The reaction Al-O + CH3OH → Al-OCH3 + H-O of one molecule with one Al-O bond in Al2O3 with an amorphous structure (pre-reaction complex at one 2.08 Å bond chosen for its low TS energy, attacked Al coordinated by 5 O, leaving O by 3 Al at 88° and 125° to that bond) was studied in r2SCAN+rVV10 (remark: a learned potential made the glass; other bonds change too), where its QTAIM charge of the attacked Al center equals 2.51 e, its atoms-in-molecules (AIM) net charge of the leaving oxygen equals -1.63 e, its Bader charge on the O atom of the molecule equals -1.35 e and its Bader charge q(H) of the transferred atom equals 0.64 e.